amorphous In-Ga mixed oxide with a molar In-to-Ga ratio of 1:5, O atom (bonded to 3 Ga; 3.76 Å from the defect) at interstitial H (charge -1; as a hydroxyl; nearest metals Ga at 2.6 Å, In at 2.7 Å, Ga at 2.8 Å, Ga at 2.9 Å and Ga at 3.2 Å); r²SCAN (remark: such values missed their lab check; a learned potential made the glass; metals trap two of the electrons, and in HSE06 such forms are almost never as stable as charge +1; includes a lasting rearrangement of the glass; the sign means little, as η is near 1); ¹⁷O quadrupole coupling constant (C_Q) 4.36 MHz; electric-field-gradient (EFG) asymmetry η 0.99
amorphous Ga-Zn oxide (Ga:Zn = 2:1), O atom (bonded to 3 Ga; to 3 Ga and 1 Zn without the defect; 2.28 Å from the defect) at interstitial H (charge -1; as a hydroxyl; nearest metals Ga at 2.4 Å, Zn at 2.4 Å, Zn at 2.5 Å, Ga at 3.0 Å and Ga at 3.4 Å); r²SCAN (remark: such values missed their lab check; a learned potential made the glass; metals trap two of the electrons; includes a lasting rearrangement of the glass); ¹⁷O quadrupole coupling constant (C_Q) 4.75 MHz; electric-field-gradient (EFG) asymmetry η 0.53
amorphous In-Ga mixed oxide with a molar In-to-Ga ratio of 1:2, O atom (bonded to 1 In and 2 Ga; 2.90 Å from the defect) at interstitial H (charge +1; as a hydroxyl; nearest metals Ga at 2.3 Å, In at 2.6 Å, In at 2.6 Å, Ga at 2.7 Å and Ga at 2.7 Å); LAK on r2SCAN geometries (remark: such values missed their lab check; a learned potential made the glass); ¹⁷O quadrupole coupling constant (C_Q) 5.10 MHz
amorphous Ga-Zn oxide (Ga:Zn = 1:5), O atom (bonded to 4 Zn at 1.85 to 2.06 Å), defect-free, quenched sample 3; LAK on r2SCAN geometries (remark: such values missed their lab check; a learned potential made the glass); ¹⁷O quadrupole coupling constant (C_Q) 1.91 MHz